Within GGA-PBEsol, NiAu (R3̄m, No. 166) (at the lattice parameters of PtAu) is found to have an average distance from each atom to its closest neighbor of 2.808 Å and a mean Ni-site bond distance (CN = 12) of 2.824 Å.
Within HSE06 hybrid DFT, CaH₂ (Fm3̄m, No. 225) (+1% (001) biaxial strain, out-of-plane dimension fixed) is found to have an average distance from each atom to its closest neighbor of 2.365 Å, a shortest Ca nearest-neighbour distance of 2.365 Å and a longest Ca–neighbour distance in the first coordination sphere of 2.365 Å.
TiNbMo₅ (Fmm2, No. 42) (+1% uniaxial deformation along [010], cell otherwise fixed) was studied in r2SCAN meta-GGA, where its average distance from each atom to its closest neighbor equals 2.716 Å, its shortest Ti nearest-neighbour distance equals 2.729 Å and its longest Ti–neighbour distance in the first coordination sphere equals 3.318 Å.
Within r2SCAN meta-GGA, InGa₃N₄ (R3m, No. 160) (sheared by +3% between the [0001] and [11̄00] axes) is found to have an average distance from each atom to its closest neighbor of 1.962 Å, a shortest In nearest-neighbour distance of 2.082 Å and a longest In–neighbour distance in the first coordination sphere of 2.174 Å.